Calculated properties

We ran PBE on a sheet of Sb2Se2Te (+1.5% biaxial strain in its plane) and found that its electron affinity is 4.97 eV. When a sheet of Sb₂SeTe₂ (biaxially strained in plane by +3.6%) is calculated with HSE06@PBE (remark: doubtful), the electron affinity is 4.42 eV.